First-principles data

cubic Sn3Si5 [No. 215]; r2SCAN meta-GGA; lowest Γ-point phonon frequency excluding acoustic modes (imaginary reported as negative) 74.50 cm^-1
rhombohedral Cu2Ni2Co [No. 166]; EAM (force field); lowest Γ-point phonon frequency excluding acoustic modes (imaginary reported as negative) 75.49 cm^-1
TiYAl2O6 [R32]; MACE-MPA-0 (machine-learned potential); lowest Γ-point phonon frequency excluding acoustic modes (imaginary reported as negative) -225.1 cm^-1
tetragonal Fe5B2Sn [No. 140]; PET-OMat-S (machine-learned potential); lowest Γ-point phonon frequency excluding acoustic modes (imaginary reported as negative) 88.74 cm^-1
ZrO2 [P42/nmc], -2.4% biaxial strain in the (001) plane; DFT (PBEsol); lowest Γ-point phonon frequency excluding acoustic modes (imaginary reported as negative) 151.0 cm^-1
trigonal HgMg2PAs [No. 156]; DFT-LDA; lowest Γ-point phonon frequency excluding acoustic modes (imaginary reported as negative) 95.31 cm^-1
PdNi [C2/m]; MEAM (force field); lowest Γ-point phonon frequency excluding acoustic modes (imaginary reported as negative) 82.13 cm^-1
trigonal Al5GaP3As3 [No. 156], +2% biaxial strain in the (0001) plane; r2SCAN meta-GGA; lowest Γ-point phonon frequency excluding acoustic modes (imaginary reported as negative) 52.77 cm^-1; average high-frequency dielectric constant 8.285; n_∞ (orientational average) 2.878